Simulation summary

crystal & system & functional & remark & result \\
\hline
reaction Ru(cymene)(chd)* → Ru(cyclo[C(CH(CH2)(CH3))CHCHC(CH3)CHCH])(chd)* + H* on Ru(10-15) precovered with 11.8 H per nm² & 1.69 nm² cell, chd: 1,3-cyclohexadiene, cymene: p-cymene & r2SCAN+rVV10//rev-vdW-DF2 & the same calculation in rev-vdW-DF2 missed its lab check on clean surfaces' barriers; the barrier may be far too high, as the path may not begin at the reactant's lowest pose & apparent activation energy relative to the gas-phase reactant -2.97 eV; transition-state energy relative to that on the clean surface, both referenced to the gas phase 2.78 eV \\
(CH$_{3}$)$_{3}$CNH$_{2}$* → CH$_{3}$C(CH$_{2}$)(CH$_{3}$)NH$_{2}$* + H* on Mo(110) precovered with 5.3 Br/nm² & 1.12 nm² cell & r2SCAN+rVV10//rev-vdW-DF2 & the same calculation in rev-vdW-DF2 missed its lab check on clean surfaces' barriers; the layer rearranges into a higher form than its reference, and a lower one may exist; any barrier to entering the layer is left out & apparent activation energy relative to the gas-phase reactant -0.26 eV \\